## Re solute at the (10-12)[1-210] symmetrical tilt grain boundary in hcp Ru, substitutional at a Ru site 2.9 Å from the GB plane, one solute per 0.69 nm²
r2SCAN meta-GGA results
remark: this method missed its lab check
segregation energy relative to a substitutional site in bulk Ru (negative = favorable segregation): -0.05 eV